First-principles data

* Ag₃(SO₄)Cl (space group P-43m): r²SCAN calculated electronic band gap 1.67 eV